Calculated properties

Q: What does transition-state theory on optB88-vdW//r2SCAN+rVV10 give for the reaction Ru(EtCp)(NC4H4) → Ru(EtCp)* + NC4H4* (Ru(EtCp)(NC4H4) = (ethylcyclopentadienyl)(pyrrolyl)ruthenium) at a full inhibitor layer of butanethiol (bound by BuSH → C4H9S* + ½ H2; 5.7 per nm²) on clean Ru(0001) (1.57 nm² surface unit cell, gas-phase pressure of 10 Pa) (remark: not checked against measurements; from a constrained structure, not a true saddle; the inhibitors move aside, over an unknown barrier; with estimated vibrations)?
A: The lg(k/s⁻¹) for the reaction starting from the adsorbed state, 250 °C is -45.6.

Q: What does optB86b-vdW on r2SCAN geometries give for a Fe substitutional in Ir (space group Fm-3m) (remark: not checked against measurements)?
A: The solution energy of Fe relative to bulk Fe is -0.33 eV.

Q: What does ωB97X-D3(BJ) give for gaseous Ir(O2CH)2⁺ (triplet, cation of: bis(formato)iridium)?
A: The iridium–oxygen distance (centre to ligand) is 2.015 Å, the min ∠O-Ir-O is 64 ° and the maximum O-Ir-O angle is 180 °.

Task: estimate the r2SCAN result for a Si dangling bond (backed by two Ge and one O) near the interface of HfO2/SiO2 on Si0.75Ge0.25(001) strained to Si (0.4 Å into the Si0.75Ge0.25 from interface 4, the lower (001) face of Si0.75Ge0.25 against SiO2, total charge 0, reaction: Si• + NH3 → Si-NH2 + H) (remark: one path at one site in one model; the bonds that change differ from those named; the end was held apart, and is no minimum; the released atom ends up bonded, not free; not checked against measurements).
Answer: EFS − E(DB⁰) − E(NH3, gas) -0.01 eV

Task: estimate the r2SCAN+rVV10 result for Ruddlesden-Popper Sr2TiO4 with 2 Ti replaced by Sn per 4 formula units (lowest arrangement found, stress-free, space group Cmmm, the ideal Ruddlesden-Popper cell's axes a ≤ b) (remark: not checked against measurements; its symmetry isn't settled).
Answer: unit-cell edge length a 3.956 Å, cell length b 3.956 Å, lattice parameter c 12.589 Å, volume per formula unit 98.50 Å^3 and average bond angle at the anions bridging octahedra 180.0 °

Q: What does PBEsol ΔSCF on r2SCAN+rVV10 geometries give for a C atom (in C2H5; bonded to 3 H and C) of reacted GaEt3 (split into C4H10Ga (on Co) and C2H5 (on Co)) on bare Co(0001) (coverage 1.19 per nm²) (remark: its lab check passed, but had no case like this; other products may be lower)?
A: The Fermi-referenced C 1s XPS binding energy calibrated to a single measured peak is 284.38 eV.

Q: What does r2SCAN+rVV10 give for a pseudomorphic Ta overlayer on Re(0001) (1 ML coverage)?
A: The E_vac − EF is 5.25 eV, the min. distance, first deposited layer to substrate rhenium atoms is 2.73 Å, the Bader charge q per atom, first atomic layer is 0.26 e, the abs(ms) per atom in the topmost layer, Hirshfeld partitioning is 0.00 Bohr magnetons and the top-layer d-band centroid relative to the Fermi energy is 0.92 eV.

Task: estimate the DD-RSH-CAM result for an Au substitutional on Al in InAl7N8 (space group Cm) (atomically ordered alloy, substitution at the 4b Wyckoff site, 4 neighbouring N atoms, average site–N distance 1.90 Å).
Answer: distance between Au and its nearest neighbor N in the -1 charge state 2.15 Å, gold displacement from the lattice site in the -1 charge state 0.11 Å, distance between Au and its nearest neighbor N in the -2 charge state 2.23 Å and gold displacement from the lattice site in the -2 charge state 0.23 Å

Q: What does RPBE give for a three-coordinated Si dangling-bond site (all three neighbours O) near the interface of SiO2 on a Si(001) substrate, interface model 2 (2.6 Å into the amorphous SiO2 from interface 1, total charge 0, reaction: Si-H + NH3 → Si-NH2 + H2) (remark: one path at one site in one model; not checked against measurements)?
A: The E_rel of the initial state (ref. charge-neutral passivated site alone and free NH3) is 0.34 eV, the ETS − [E(neutral passivated site) + E(NH3, gas)] is 2.73 eV and the relative energy of the final state (zero = neutral passivated site alone + NH3 gas) is 0.46 eV.

Task: estimate the r2SCAN+rVV10//rev-vdW-DF2 result for Al-terminated Al3Ti(110) with an adlayer of N atoms (surface cell area 1.4 nm²) (remark: not checked against measurements; lies above a mixture of thinner and denser layers in rev-vdW-DF2).
Answer: mean reaction energy per adsorbate for forming the adlayer from N2(g), at 2.1 nm⁻² -1.45 eV and mean reaction energy per adsorbate for forming the adlayer from N2(g), at 4.3 nm⁻² -1.36 eV

Task: estimate the r2SCAN+rVV10//rev-vdW-DF2 result for the loss of one Br atom from adsorbed MoBr3 to the Mo(111) surface, leaving MoBr2* and Br* (remark: the same calculation in rev-vdW-DF2 missed its lab check; the saddle is mainly another motion than the bond's breaking).
Answer: activation barrier relative to the adsorbed reactant 0.13 eV

Q: What does PBEsol + Boltzmann transport with a constant relaxation time give for CaPtAs (space group I41md) (r²SCAN geometry) (remark: the same calculation in r2SCAN missed its lab check on Hall coefficients for a constant mean free path; a component's sign depends on the scattering that is assumed; so anisotropic that a polycrystal's value can lie far from the mean)?
A: The ordinary Hall coefficient R0 at 295 K in a weak field parallel to a (negative for electron-like carriers) is 5.39 ×10⁻¹⁰ m³/C, the low-field ordinary Hall coefficient RH at 295 K for B ∥ c is -0.425 ×10⁻¹⁰ m³/C and the 295 K ordinary Hall coeff. (low field, avg. over directions, − for electrons, + for holes) is 3.46 ×10⁻¹⁰ m³/C.

Task: estimate the HSE06 on r2SCAN geometries result for a Zn atom (bonded to 4 O; 3.53 Å from the defect) at an O vacancy holding two H (charge 0; as two H on metals; the missing O was bonded to 2 Ga and 1 Zn; nearest metals Ga at 1.7 Å, Zn at 1.9 Å, Ga at 2.9 Å, Zn at 3.4 Å and Zn at 3.6 Å) in amorphous Ga-Zn oxide (Ga:Zn = 1:5) (remark: such values missed their lab check; a learned potential made the glass; includes a lasting rearrangement of the glass).
Answer: ⁶⁷Zn quadrupolar coupling constant C_Q -30.4 MHz

Task: estimate the HSE06-D3//r2SCAN+rVV10 result for ZnCl2 on hydroxylated bixbyite In2O3(111) with 3.4 bridging OH per nm² (molecular adsorption, coverage 0.56 nm⁻²) (remark: not checked against measurements; a bond of the surface opens).
Answer: adsorption energy, negative when adsorption is favourable -2.60 eV

Q: What does PBEsol on r2SCAN geometries give for slip by 1/2[1-10] on (111) in InP (space group F-43m) (in the shuffle set) (remark: not checked against measurements)?
A: The γus (normal and lateral relaxation) is 792 mJ/m².

Q: What does PBE0-D3(BJ)//ωB97X-D3(BJ) give for the gas-phase dissociative ionization e⁻ + Mo(C4H6)(CO)2 → Mo(CO)2⁺ + 1,3-C4H6 + 2 e⁻ (ligand: butadiene) (remark: not checked against measurements)?
A: The thermodynamic energy threshold E_thr at 0 K is 10.11 eV.

Task: estimate the detailed balance with unit sticking on rev-vdW-DF2 result for CH4 on Pt(111) (remark: this method missed its lab check on binding energies).
Answer: log10 k_des (s⁻¹) at 200 °C 11.4, log10 k_des (s⁻¹) at 300 °C 11.5 and log10 k_des (s⁻¹) at 400 °C 11.5

Q: What does r2SCAN+rVV10 give for a 3-atom Mo cluster on bare AlN(10-10) (lowest heaped or upright form)?
A: The minimum Mo-Mo interatomic distance in the cluster is 2.11 Å, the distance to the nearest surface N atom is 2.35 Å, the cluster net charge from Bader analysis is -0.06 e, the ms of the cluster (Hirshfeld, net) is 1.9 Bohr magnetons and the adhesion energy of the cluster to the support, without cluster relaxation energy (positive = attractive) is 5.40 eV.

Q: What does r2SCAN ΔSCF on r2SCAN+rVV10 geometries give for a surface Si atom (bonded to 3 Co and 3 Si, and to C of the adsorbate; level with the adsorbate-free surface's top heavy atom) beside intact adsorbed CH2 on bare CoSi2(111), ending in a Si-Co-Si trilayer (coverage 0.91 per nm²) (remark: its lab check passed, but had no case like this)?
A: The Fermi-referenced Si 2p3/2 XPS binding energy calibrated to a single measured peak is 98.85 eV, the binding energy offset of the silicon 2p3/2 photoemission peak from the substrate's own peak is -0.54 eV, the Si 2p3/2 BE shift from the substrate line (initial-state part only) is -0.58 eV and the Si 2p3/2 XPS shift due to final-state effects, measured from the substrate's own peak is 0.04 eV.

Task: estimate the scalar-relativistic LDA result for the isolated neutral Ti–Mo diatomic system (lowest electronic state found, relative to the separated-atom limit) (remark: not checked against measurements).
Answer: pair potential V(r) at r = 0.25 Å 9575.4 eV, pair potential V(r) at r = 0.3 Å 6367.7 eV, pair potential V(r) at r = 0.35 Å 4286.2 eV, pair potential V(r) at r = 0.4 Å 2967.5 eV, pair potential V(r) at r = 0.45 Å 2129.2 eV and pair potential V(r) at r = 0.5 Å 1563.2 eV

Q: What does PBE0-D3(BJ)/SMD//B3LYP-D4 give for the splitting of the Zr–N bond of Zr(OH)3-NHZr(OH)3 (a molecular model of the oxidised surface of zirconium nitride) on reaction with HCl in water (explicit solvation by 3 extra waters, 1 molar etchant in preassociated form, bond from metal to entering group formed first) (remark: this method missed its lab check; rough, as its top isn't a saddle; the metal has fewer neighbors than in many solids, so may react far more easily than its film; the metal may hold too few waters; ωB97M-V's barriers on metals are below measured ones; forms with a further bridge, which can be much lower, were left out)?
A: The Gibbs free energy barrier at 25 °C (largest rise from the reactants or any preceding minimum) is 52.5 kJ/mol and the log10 of the per-bond transition state theory rate in s⁻¹ at 25 °C with 1 M preformed etchant complex is 3.6.

Q: What does PBEsol give for the band of the rock of CH3 bonded to N (the 3rd highest in wavenumber of 3 such; 2 modes per cell) at the reacting site after the step SiMe3(NMe2) → SiMe3* + NMe2* on clean Si(100)-p(2×2) with buckled dimers (cell area 1.2 nm²) (remark: not checked against measurements; the product may have lower forms)?
A: The IIR per cell (E ⊥ surface) is 0.4 km/mol.

Task: estimate the r2SCAN+rVV10 result for the reaction C (second layer) + Ge (top layer) → C (top layer) + Ge (second layer) (direct exchange between the top two layers; the two bonded atoms swap places directly, with no adatom or vacancy to help) on 2×1 reconstruction of the clean Ge(001) surface (2.56 nm² surface cell) (remark: not checked against measurements).
Answer: reaction barrier 1.92 eV and Ea,rev 2.11 eV

Q: What does PBE0-D3(BJ)//ωB97X-D3(BJ) give for the ionizing collision of an electron with a free SnHCl3 molecule producing SnCl3 + H⁺ + 2e (remark: not checked against measurements)?
A: The thermodynamic energy threshold E_thr at 0 K is 16.43 eV.

Q: What does RPBE give for an ordered alloy with In on 1 of 4 Ga sites in GaN (space group P63mc) (wurtzite structure, neutral Ga3InN4 cell of symmetry P3m1, In fills whole (0001) planes, in tension along [0001], other stresses relaxed)?
A: The true tensile stress σ at ε = 1% is 2.74 GPa, the true tensile stress σ at ε = 2.5% is 6.75 GPa, the true tensile stress σ at ε = 5% is 13.0 GPa, the true tensile stress σ at ε = 7.5% is 18.4 GPa, the true tensile stress σ at ε = 10% is 22.4 GPa and the true tensile stress σ at ε = 12.5% is 24.2 GPa.

Task: estimate the LAK on r2SCAN geometries result for a metal with a share of the trapped electrons at an O vacancy holding one H (charge -1; with two electrons trapped on metals) in amorphous oxide with a metal composition of In:Ga:Zn = 4:2:3 (remark: such values missed their lab check, which had only other elements; a learned potential made the glass; most sites may ionize in a larger cell; some sites include a lasting rearrangement of the glass; most sites are probably less stable than at charge +1).
Answer: mean absolute nuclear quadrupole coupling constant C_Q of indium-115 across the 7 sites with 4 bonded oxygen neighbours 244 MHz

Q: What does HSE06 on r2SCAN+rVV10 geometries give for a single NbOCl2 sheet adopting the NbOI2 crystal structure (biaxial strain: -4%, starting geometry for relaxation: polar) (remark: not checked against measurements; it has no polar well)?
A: The VBM at S relative to the vacuum level above is -6.758 eV and the conduction band edge at Γ with respect to the vacuum level above the slab is -4.928 eV.

Q: What does PBE0-D3(BJ) on r2SCAN+rVV10 geometries give for the reaction In-O + H2O → In-OH + H-O of one molecule with one In-O bond in amorphous phase of InGaZnO4 (at one 2.27 Å bond picked as typical, with the attacked In bonded to 6 O, and the leaving O to 2 Ga, 1 Zn and 1 In at angles of 95°, 96° and 96° to the bond) (remark: a learned potential made the glass; the attacked bond doesn't fully break)?
A: The calculated cell bandgap at the Γ point after the reaction is 3.40 eV.

Q: What does r2SCAN+rVV10//rev-vdW-DF2 give for Ta2O5 (space group C2/m) (remark: not checked against measurements; has imaginary modes)?
A: The harmonic-phonon reaction enthalpy for formation from solid Ta and O2 gas (298 K, 1 bar) is -3.086 eV atom⁻¹.

Q: What does r2SCAN on HSE06 geometries give for Au on Zn's site in wurtzite ZnO (space group P63mc) (charge 0, spin 1/2, about Cs symmetry, nucleus: Au with 3 O at 2.04 to 2.25 Å, part of the defect and with the most spin)?
A: The site spin magnetisation (Voronoi-cell integration) is 0.412 electrons.

Q: What does r2SCAN + defect scattering theory give for C in an interstitial position in CaSi (space group Cmcm) (remark: not checked against measurements)?
A: The orientationally averaged specific residual resistivity (dilute limit) is 59.3 μΩ cm per at.%, the specific residual resistivity along the a axis (dilute limit) is 48.8 μΩ cm per at.%, the specific residual resistivity along the b axis (dilute limit) is 95.5 μΩ cm per at.% and the specific residual resistivity along the c axis (dilute limit) is 33.7 μΩ cm per at.%.

Task: estimate the r2SCAN result for Ta-doped polar orthorhombic (Pca2_1) ZrO2 with Ta on 12.5% of the cation sites and compensating vacancies on 3.12% of the cation sites (zero stress, one Zr27Ta4O64 special quasirandom structure (SQS)).
Answer: average clamped static dielectric constant 27.8, static relative permittivity εr along the long axis a at constant strain 22.8, ε22^S (static) 29.6 and static relative permittivity εr along the polar c-axis at constant strain 30.9